First-principles data

| Crystal | Space group | System | Functional | Mean distance to the closest neighbouring atom [Å] | Film thickness (nucleus to nucleus) [Å] | Minimum nearest-neighbour distance [Å] |
|---|---|---|---|---|---|---|
| rhombohedral ordered Zr$_{0.5}$Ti$_{0.5}$Ge (11-20) surface | R-3m | 5.7 Å slab | DFT (PBE) | 2.586 | 4.237 | 2.491 |
| beta1-NiZn | P4/mmm | (110) surface, 9.4 Å film | DFT (PBEsol) | 2.451 | 7.711 | 2.404 |